DFT results

Q: What does TASK on r2SCAN+rVV10 geometries give for a wurtzite Al<sub>0.75</sub>Sc<sub>0.25</sub>N(0001) film sandwiched between C-terminated TaC(111) electrodes under short-circuit conditions (8 cation layers thick, ordered alloy with minority cations in zigzag chains, rock-salt TaC strained to match the film, abrupt interfaces, single domain) (remark: the same calculation in HSE06 missed its lab check)?
A: The Schottky barrier for electrons Φ<sub>Bn</sub> (P away from the contact) is 2.53 eV, the n-type Schottky barrier with polarisation pointing towards the interface is 3.37 eV, the φ<sub>Bp</sub> at the interface where P points from the electrode into the film is 2.36 eV and the p-type Schottky barrier with polarisation pointing towards the interface is 1.51 eV.

Q: What does TASK on r2SCAN+rVV10 geometries give for an MFM capacitor at 0 V (ferroelectric: tetragonal P4mm PbTiO<sub>3</sub> (001), both electrodes: Pt (001)) (17 cation planes thick, ending in TiO2, fcc Pt strained to fit the film, abrupt single-domain model) (remark: the same calculation in HSE06 missed its lab check)?
A: The Schottky barrier for electrons Φ<sub>Bn</sub> (P away from the contact) is 1.04 eV, the n-type Schottky barrier with polarisation pointing towards the interface is 0.48 eV, the φ<sub>Bp</sub> at the interface where P points from the electrode into the film is 1.49 eV and the p-type Schottky barrier with polarisation pointing towards the interface is 2.05 eV.